Computed values

At the GGA-PBEsol level, a 2D form of MoO3 (isotropic in-plane strain of +0.5%) (remark: doubtful) shows a longest Mo–neighbour distance in the first coordination sphere of 2.136 Å.
According to GGA-PBEsol, AlGaO3 (Cm) (+3% uniaxial deformation along [001]) has a hole effective mass mh* harmonically averaged over directions of 3.193 m₀, a strain-induced change in total energy of 6.347 meV/atom and a stress along the uniaxial loading direction (positive for tension) of 6.856 GPa.
According to GGA-PBEsol, Sr2N (R-3m) (+0.5% uniaxial deformation along [0001]) has a volume of 28.8 Å³ per atom.
According to GGA-PBE, AlCoWTi (Pmmm) has a volume of 14.2 Å³ per atom.
According to PET-MAD-S 1.6 (machine-learned potential), Ge3Hf3N8 (Imm2) has a ΔEf of -0.86 eV atom⁻¹.
According to GFN1-xTB (tight binding), ZrMoS4 (P-6m2) (+1% biaxial strain in the (0001) plane) (remark: doubtful: it relaxed to a cell whose proportions differ from the given one's by over 8%) has a volume of 19.8 Å³ per atom.
At the GGA-PBEsol level, TaNa2O3 (C2/m) shows a hole effective mass mh* harmonically averaged over directions of 1.552 m₀.
At the GGA-PBEsol level, wurtzite MgO (P6_3mc) shows a density of 2.824 g cm⁻³, a mean distance to the closest neighbouring atom of 1.975 Å, a cell parameter a of 3.302 Å, a c-axis length of 5.020 Å and an average distance from the Mg site to its 4 nearest neighbors of 1.980 Å. As measured, MgO (periclase, Fm-3m) has a density of 3581 kg/m³, or 3.581 g/cm³ (X-ray density).